Calculations on Ca10(PO4)6Se (space group No. 147) with r2SCAN yield a first-neighbor distance r(P–O) of 1.54 Å, a first-neighbor distance r(Ca–O) of 2.33 Å and a first-neighbor distance r(Ca–Se) of 2.98 Å.